DFT results

Formula; Space group; Method; Electrons per atom (filled shells, B 2p); Band centre from the valence band top (filled shells, B 2p) [eV]; Electrons per atom (filled shells, As 4s); Band centre from the valence band top (filled shells, As 4s) [eV]; Electrons per atom (filled shells, As 4p); Band centre from the valence band top (filled shells, As 4p) [eV]
AsBO5Sr; #152; r²SCAN; 1.1; -6.12; 0.5; -9.06; 1.2; -5.18